First-principles data

compound & symmetry & case & functional & remark & result \\
\hline
MgMoTeO6 & P21212 & Mo on Te's site & r2SCAN+rVV10 with HSE06 band edges & further charges may be stable & unpaired electrons (charge +2) 0.00; unpaired electrons (charge +1) 1; unpaired electrons (charge 0) 2; unpaired electrons (charge -1) 3 \\
sulvanite-type NbCu$_{3}$S$_{4}$ & - & Ti incorporated on the Nb sublattice & r2SCAN with HSE06 band edges & - & unpaired electrons (charge 0) 1; unpaired electrons (charge -1) 0.00 \\
Al$_{5}$As$_{3}$S$_{3}$ & Pmm2 & Mg incorporated on the Al sublattice, at (x, y, z) = (0, 0.35, 0.03), Wyckoff 2g & r2SCAN with HSE06 band edges & further charges may be stable & unpaired electrons (charge 0) 1; unpaired electrons (charge -1) 0.00 \\
sodium lead iodide (Na$_{2}$PbI$_{4}$) & Cmmm & native I interstitial & r2SCAN+rVV10 with HSE06 band edges & - & unpaired electrons (charge +1) 0.00; unpaired electrons (charge 0) 1; unpaired electrons (charge -1) 0.00 \\
ScBa$_{2}$O$_{3}$F & I4mm & Cl incorporated on the O sublattice, on the 2a site, fractional coordinates 0, 0, 0.48 & r2SCAN with HSE06 band edges & further charges may be stable & unpaired electrons (charge +1) 0.00; unpaired electrons (charge 0) 1 \\
Ba-Sn compound Ba$_{3}$Sn$_{2}$ & P4$_{3}$2$_{1}$2 & B incorporated on the Sn sublattice & r2SCAN with HSE06 band edges & - & unpaired electrons (charge +1) 2; unpaired electrons (charge 0) 1; unpaired electrons (charge -1) 0.00 \\
Sc2W3O12 & Pbcn & W on Sc's site & r2SCAN with HSE06 band edges & further charges may be stable & unpaired electrons (charge +3) 0.00; unpaired electrons (charge +2) 1; unpaired electrons (charge +1) 2; unpaired electrons (charge 0) 3 \\
bismuth indium sulfide (Bi$_{3}$In$_{4}$S$_{10}$) & P-1 & O incorporated on the S sublattice, Wyckoff position 2i (0.38, 0.38, 0.48) & r2SCAN with HSE06 band edges & further charges may be stable & unpaired electrons (charge +1) 1; unpaired electrons (charge 0) 0.00; unpaired electrons (charge -2) 0.00 \\
orthorhombic CdP$_{2}$ & - & vacant Cd site & r2SCAN with HSE06 band edges & further charges may be stable & unpaired electrons (charge 0) 0.00; unpaired electrons (charge -1) 1; unpaired electrons (charge -2) 0.00 \\
titanium tin oxide (Ti$_{2}$SnO$_{6}$) & P-31m & Fe incorporated on the Sn sublattice & r2SCAN with HSE06 band edges & further charges may be stable & unpaired electrons (charge -1) 5; unpaired electrons (charge -2) 4 \\
Na2BeB2O5 & C2/c & V on Na's site & r2SCAN with HSE06 band edges & - & unpaired electrons (charge +3) 1; unpaired electrons (charge +2) 2; unpaired electrons (charge +1) 3; unpaired electrons (charge -2) 4 \\
RhSbS$_{3}$ & Pnma & Rh-on-Sb antisite & r2SCAN with HSE06 band edges & - & unpaired electrons (charge 0) 0.00; unpaired electrons (charge -1) 1; unpaired electrons (charge -2) 0.00 \\
Ge$_{3}$SiO$_{8}$ & P3$_{2}$21 & Al incorporated on the Si sublattice & r2SCAN with HSE06 band edges & further charges may be stable & unpaired electrons (charge 0) 1; unpaired electrons (charge -1) 0.00 \\
LiAsSe$_{2}$ & Cc & N incorporated on the Se sublattice, on the 4a site, fractional coordinates 0.26, 0.29, 0.28 & r2SCAN with HSE06 band edges & - & unpaired electrons (charge +1) 0.00; unpaired electrons (charge 0) 1; unpaired electrons (charge -1) 0.00 \\
α-PbO & - & vanadium incorporated on the Pb sublattice & r2SCAN+rVV10 with HSE06 band edges & further charges may be stable & unpaired electrons (charge +2) 1 \\
titanium tin oxide (TiSnO$_{3}$) & P2$_{1}$/m & native Ti interstitial & r2SCAN+rVV10 with HSE06 band edges & further charges may be stable & unpaired electrons (charge +4) 0.00; unpaired electrons (charge +3) 1; unpaired electrons (charge +2) 0.00; unpaired electrons (charge +1) 1 \\
CaP & P-62m & As on P's site, site 4h at 1/3 2/3 0.2 & r2SCAN with HSE06 band edges & - & unpaired electrons (charge 0) 0.00; unpaired electrons (charge -1) 1 \\
Al$_{2}$BaGe$_{2}$O$_{8}$ feldspar & - & Sb incorporated on the Ge sublattice, crystallographic site 8f, atomic coordinates (0.08, 0.37, 0.52) & r2SCAN with HSE06 band edges & - & unpaired electrons (charge +1) 0.00; unpaired electrons (charge 0) 1; unpaired electrons (charge -1) 0.00 \\
tungsten molybdenum selenide (W$_{3}$MoSe$_{8}$) & P-6m2 & vacant W site, on the 1a site, fractional coordinates 0, 0, 0 & r2SCAN+rVV10 with HSE06 band edges & further charges may be stable & unpaired electrons (charge +1) 1; unpaired electrons (charge -2) 0.00 \\
wurtzite SiC & - & B incorporated on the C sublattice & r2SCAN with HSE06 band edges & - & unpaired electrons (charge 0) 1; unpaired electrons (charge -1) 0.00 \\
monoclinic Nb$_{2}$SrO$_{6}$ & - & N incorporated on the O sublattice, at (0.45, 0.64, 0.71) on a 4e lattice site & r2SCAN with HSE06 band edges & - & unpaired electrons (charge +3) 0.00; unpaired electrons (charge +2) 1; unpaired electrons (charge +1) 0.00; unpaired electrons (charge -1) 0.00 \\
calcium tungsten oxide (CaWO$_{4}$) & I4$_{1}$/a & vacant O site & r2SCAN with HSE06 band edges & further charges may be stable & unpaired electrons (charge +2) 0.00; unpaired electrons (charge +1) 1; unpaired electrons (charge 0) 0.00 \\
SrAu2O4 & I41/a & Cl on O's site & r2SCAN with HSE06 band edges & - & unpaired electrons (charge +1) 0.00; unpaired electrons (charge 0) 1; unpaired electrons (charge -1) 2 \\
delafossite AlCuO$_{2}$ & R-3m & native Al interstitial & r2SCAN with HSE06 band edges & further charges may be stable & unpaired electrons (charge +3) 0.00; unpaired electrons (charge +2) 1; unpaired electrons (charge +1) 0.00 \\